{"compound": "Y5In3", "space_group": "P63/mcm", "method": "DFT-r2SCAN", "distance between the nearest yttrium and indium atoms [Å]": 3.16}
{"compound": "K2EuBr4", "space_group": "Pbam", "method": "r2SCAN+rVV10", "electron mass parallel to the c-axis [m₀]": 0.33, "conduction-band effective mass along a [m₀]": 0.47, "electron effective mass along [010] [m₀]": 0.49}
{"compound": "triclinic Ni2ScGeO6", "space_group": "P1", "method": "DFT-HSE06", "computed Eg^dir [eV]": 2.20}
{"compound": "tetragonal Ir2FeSi", "space_group": "P4/mmm", "method": "DFT-r2SCAN", "ε2^inter(3 eV)": 16, "ε2^inter(5 eV)": 9.5}
{"compound": "Mn2Co4Ga2C", "space_group": "I4/mmm", "method": "DFT-r2SCAN", "EFG tensor eigenvalue Vzz for C [×10²¹ V/m²]": -1.75, "asymmetry parameter η of the C EFG tensor": 0.00}
{"compound": "C16H12ClFN2", "space_group": "P-1", "method": "r2SCAN+rVV10", "average Bader volume of C [Å^3]": 10.1, "average Bader volume of H [Å^3]": 6.1, "average Bader volume of N [Å^3]": 14.0, "average Bader volume of Cl [Å^3]": 30.1, "average Bader volume of F [Å^3]": 15.7}
{"compound": "cubic Rb4NaPu3O12", "space_group": "Im-3m", "method": "DFT-r2SCAN", "V/N [Å^3/atom]": 16}
{"compound": "Sc4P3", "space_group": "I-43d", "method": "DFT-r2SCAN", "average Bader volume of Sc [Å^3]": 11.2, "average Bader volume of P [Å^3]": 26.6}
{"compound": "CdZnGe2P4", "space_group": "I-4", "method": "DFT-r2SCAN", "average Bader charge of Cd [e]": 0.61, "average Bader charge of Zn [e]": 0.68, "average Bader charge of Ge [e]": 0.78, "average Bader charge of P [e]": -0.71}
{"compound": "monoclinic PdInSn2", "space_group": "P21/m", "method": "DFT-r2SCAN", "formation energy [eV/atom]": -0.2}
{"compound": "orthorhombic WFe2B4", "space_group": "Immm", "method": "DFT-r2SCAN", "R at λ = 450 nm [%]": 50, "R at λ = 550 nm [%]": 53, "R at λ = 633 nm [%]": 54, "R at λ = 650 nm [%]": 54}
{"compound": "monoclinic NaFeUN3", "space_group": "P21/m", "method": "DFT-r2SCAN", "electron effective mass [m₀]": 4.70}
{"compound": "tetragonal La2CoRuSi2", "space_group": "P-4m2", "method": "DFT-r2SCAN", "C11 [GPa]": 177, "C12 [GPa]": 62.9, "C13 [GPa]": 34.2, "C33 [GPa]": 52.2, "C44 [GPa]": 27.2, "C66 [GPa]": 98.5}
{"compound": "monoclinic Cd3(SeO3)2(SeO4)", "space_group": "P21", "method": "DFT-r2SCAN", "C11 [GPa]": 62.2, "C12 [GPa]": 25.2, "C13 [GPa]": 39.5, "C22 [GPa]": 104, "C23 [GPa]": 53.2, "C33 [GPa]": 96.5}
{"compound": "triclinic C16H12F2N2O", "space_group": "P-1", "method": "r2SCAN+rVV10", "V/N [Å^3/atom]": 9}
{"compound": "monoclinic Au3InBi", "space_group": "P21/m", "method": "DFT-r2SCAN", "Au 5d PDOS per atom integrated over occupied states": 9.7, "gold 5d band centre (filled states only, Fermi level at zero) [eV]": -4.57, "In 5s PDOS per atom integrated over occupied states": 1.4, "indium 5s band centre (filled states only, Fermi level at zero) [eV]": -5.51, "In 5p PDOS per atom integrated over occupied states": 2.1, "indium 5p band centre (filled states only, Fermi level at zero) [eV]": -3.61}